- OsCoF6 [R-3, no. 148], Au-for-Co substitution, substitution level 1/4: r²SCAN+rVV10 (remark: doubtful: the run may have ended in a false, metastable or unconverged electronic or spin state) energy of substitution 3.38 eV